First-principles data

Calculations on the Al-vacancy pair (Al_Hf–Va_O) in monoclinic hafnium dioxide (3-fold Hf-coordinated O site, mean distance 2.08 Å, total magnetic moment 1 μB for q = 0 and 0 μB for q = -1, metastable configuration for q = -1) with DFT (r2SCAN) (remark: the host also self-traps holes; such values missed their lab check) yield an emission FWHM at 0 K for hole capture in charge state -1 of 0.49 eV. With HISS, we obtain for the As-H pair (As_C–Hᵢ) in cubic C (carbon) in Fd3̄m, cubic (net spin moment: 1 μB for charge +1, 0 μB for charge 0, metastable defect configuration for charge +1) (remark: the pair isn't bound at some charges; such values missed their lab check) an emission FWHM at 0 K for electron capture in charge state +1 of 0.45 eV and an emission FWHM at 0 K for hole capture in charge state 0 of 0.39 eV. With hybrid DFT (HSE06), we obtain for the Ti-H pair (Ti_Al–Hᵢ) in wurtzite aluminum nitride (net spin moment: 0 μB for charge +2, 1 μB for charge +1, metastable defect configuration for charge +1) (remark: one charge is never the lowest (negative U); the pair isn't bound at some charges; such values missed their lab check) an emission FWHM at 0 K for electron capture in charge state +2 of 0.60 eV and an emission FWHM at 0 K for hole capture in charge state +1 of 0.60 eV. With HISS, we obtain for Ni in an interstitial position in corundum (aluminium oxide) (spin state with total moment 1 μB for defect charge +3 and 2 μB for defect charge +2) (remark: such values missed their lab check) an emission FWHM at 0 K for electron capture in charge state +3 of 0.87 eV. Calculations on the Al-As pair (Al_Si–As_Si) in alpha-quartz silicon dioxide (spin state with total moment 0 μB for defect charge 0 and 1 μB for defect charge -1) with DD-r2SCAN (remark: one charge is never the lowest (negative U); such values missed their lab check) yield an emission FWHM at 0 K for hole capture in charge state -1 of 0.77 eV. With hybrid DFT (HSE06), we obtain for Mn on Zr's site in monoclinic ZrO2 in P21/c (net spin 1 μB at charge +2 and 2 μB at charge +1) (remark: the spin is unsure; may be a broken-symmetry spin state; such values missed their lab check) an emission FWHM at 0 K for electron capture in charge state +2 of 0.48 eV. Calculations on a Zn-on-Ga substitution in β-gallia in C2/m, monoclinic (4-fold O-coordinated Ga site, mean distance 1.84 Å, total magnetic moment 2 μB for q = +1 and 1 μB for q = 0, metastable configuration for q = 0) with HISS (remark: such values missed their lab check) yield an emission FWHM at 0 K for electron capture in charge state +1 of 0.61 eV. With hybrid DFT (HSE06), we obtain for a Sb-on-Zn substitution in wurtzite zinc(II) oxide (spin state with total moment 1 μB for defect charge +2 and 0 μB for defect charge +1) (remark: one charge is never the lowest (negative U); such values missed their lab check) an emission FWHM at 0 K for electron capture in charge state +2 of 0.32 eV. With HISS, we obtain for O on N's site next to a vacancy of N in beta-Si3N4 in P63/m (on the N site with 3 Si neighbours at a mean 1.73 Å and the N site with 3 Si neighbours at a mean 1.74 Å, net spin 1 μB at charge -1 and 0 μB at charge -2) (remark: such values missed their lab check) an emission FWHM at 0 K for electron capture in charge state -1 of 0.49 eV and an emission FWHM at 0 K for hole capture in charge state -2 of 0.59 eV. Calculations on Co on Zn's site in zinc-blende ZnS in F-43m (net spin 3 μB at charge 0 and 2 μB at charge -1) with HISS (remark: such values missed their lab check) yield an emission FWHM at 0 K for electron capture in charge state 0 of 0.20 eV and an emission FWHM at 0 K for hole capture in charge state -1 of 0.21 eV. With hybrid DFT (HSE06), we obtain for a Cr-on-Ti substitution in tetragonal strontium titanium oxide (spin state with total moment 1 μB for defect charge +1 and 2 μB for defect charge 0) (remark: depends on the cell's size; may include a distortion of the host itself; such values missed their lab check) an emission FWHM at 0 K for electron capture in charge state +1 of 0.54 eV. Calculations on the As-Cl pair (As_Si–Cl_C) in 4H-silicon carbide (on the hexagonal C and hexagonal Si sites, magnetic moment 0 μB in the +2 charge state and 1 μB in the +1 state, metastable configuration at charge +2) with hybrid DFT (HSE06) (remark: depends on the cell's size; such values missed their lab check) yield an emission FWHM at 0 K for hole capture in charge state +1 of 0.47 eV. With HISS, we obtain for a Cr-on-La substitution in A-type lanthanum(III) oxide (spin state with total moment 0 μB for defect charge +3 and 1 μB for defect charge +2) (remark: a lower electronic state was found; such values missed their lab check) an emission FWHM at 0 K for electron capture in charge state +3 of 0.50 eV. With HISS, we obtain for a Si-on-Hf substitution in HfZrO₄ (HZO) in Pc, monoclinic (net spin moment: 0 μB for charge 0, 1 μB for charge -1, metastable defect configuration for charge 0) (remark: one vibration describes it poorly; the host also self-traps holes; such values missed their lab check) an emission FWHM at 0 K for hole capture in charge state -1 of 0.46 eV. With DD-r2SCAN, we obtain for Bi on Ga's site in zinc-blende GaAs in F-43m (net spin 0 μB at charge +2 and 1 μB at charge +1) (remark: such values missed their lab check) an emission FWHM at 0 K for electron capture in charge state +2 of 0.13 eV. With hybrid DFT (HSE06), we obtain for a vanadium-on-Mg substitution in rock-salt magnesia (spin state with total moment 1 μB for defect charge +2 and 2 μB for defect charge +1) (remark: such values missed their lab check) an emission FWHM at 0 K for electron capture in charge state +2 of 0.76 eV.